{"formula": "a-SiO₂ with 4.1 surface OH sites per nm²", "case": "band of the Si-O stretch of O bonded to Ru and Si (one mode per cell) at the reacting site before the step O-H* + O-Ru(C5H5)* → (O)2Ru* + CpH (earlier: RuCp2 binds at O-H and loses Cp as CpH), 1.5 nm² cell", "xc": "rev-vdW-DF2", "remark": "not checked against measurements; one small patch, and a learned potential made the glass", "absolute IR intensity A per cell (E-field perpendicular to the surface) [km/mol]": 65}